DFT results

Compound & Case & Functional & Remark & ΔE_seg (reference: same defect in bulk TiSi2, negative = segregation favored) [eV] \\
\hline
diffusion of the pair of substitutional P and a vacancy on Si sites along the (011) twin boundary in C54 TiSi2 & with a the shortest axis and c the longest & RPBE & not checked against measurements & -0.42 \\